{"compound": "GaNiCoLa2", "space_group": "Imm2", "method": "r2SCAN meta-GGA", "formation energy [eV/atom]": -0.30}
{"compound": "germanium difluoride (GeF2)", "space_group": "Ama2", "system": "spin polarization neglected", "method": "r2SCAN meta-GGA", "formation energy [eV/atom]": -2.14, "experiment": "GeF2 (P212121): formation enthalpy = -157.35 kcal/mol, or -2.2745 eV/atom (298 K)"}
{"compound": "Rh3K2S6", "space_group": "P-31m", "method": "r2SCAN meta-GGA", "formation energy [eV/atom]": -0.83}
{"compound": "Ca3Sn12B10O30", "space_group": "P-1", "method": "r2SCAN meta-GGA", "formation energy [eV/atom]": -2.16}